First-principles data

Crystal, Space group, System, Theory, Remark, Result
CaAg, Cmcm, lattice parameters set to YAg values, PET-OMAD-S (machine-learned potential), without LO-TO splitting, highest phonon wavenumber at q = 0 (without LO–TO splitting) 209 cm^-1
SrMgAg, P4/nmm, lattice parameters set to SrMgZn values, rev-vdW-DF2, -, mean density of states in a window of roughly ±0.2 eV centred on EF 0.658 states/eV per atom
Li2BaBiP, I4mm, -, LDA, -, mean density of states in a window of roughly ±0.2 eV centred on EF 0.197 states/eV per atom
GeSn4C, Cm, at 4.5 GPa, LAK, -, mean density of states in a window of roughly ±0.2 eV centred on EF 0.106 states/eV per atom
ZrNb3C3, R3m, at 1.5 GPa, r2SCAN, -, a 3.171 Å; c 31.17 Å; calculated density 7.452 g/cm³; average nearest-neighbor distance 2.217 Å; shortest Zr nearest-neighbour distance 2.273 Å; longest Zr bond length in the first coordination shell 2.273 Å
Ba3OTe2, P-3m1, -, OFR2, -, ΔHf -2.01 eV atom⁻¹
Ti3Ir2Pt, P4/mmm, -2.4% biaxial strain in the (001) plane, r2SCAN, -, strain perpendicular to the (001) plane 2.134 %
Ca2OTe, I-42d, -, HSE06, -, frequency of the lowest Γ-point optical mode (negative values denote imaginary frequencies) 68.74 cm^-1
La4Ga2N, I4/mmm, -, PBEsol, without LO-TO splitting, highest phonon wavenumber at q = 0 (without LO–TO splitting) 328 cm^-1
Be2Cd2STe3, Pmm2, -, MS-PBEl, -, directionally averaged hole effective mass (harmonic mean) 0.307 m_e
Nb2Tl, I4/mmm, -, LDA, -, mean density of states in a window of roughly ±0.2 eV centred on EF 0.816 states/eV per atom; average vF 3.509 10⁵ m/s
AgIn2AsS2, I-4m2, -, HSE06, without LO-TO splitting, highest phonon wavenumber at q = 0 (without LO–TO splitting) 298 cm^-1